First-principles data

* m-HfO2, zirconium replacing hafnium neighboring the nitrogen interstitial, charge -1, on the O site with 3 Hf at 2.04 to 2.14 Å, atom: Zr with 7 O at 2.05 to 2.34 Å and 1 N at 2.22 Å, part of the defect: r2SCAN ground-state partial charge on zirconium from Bader analysis 2.60 e
* monoclinic ZrO2 (space group P21/c, No. 14), calcium replacing zirconium neighboring tantalum replacing zirconium, charge -1: r2SCAN QTAIM charge of a single Zr atom 4.2 Å away from the defect centre 2.63 e, QTAIM charge of a single O atom 4.2 Å away from the defect centre -1.35 e, QTAIM charge of a single Zr atom 4.9 Å away from the defect centre 2.64 e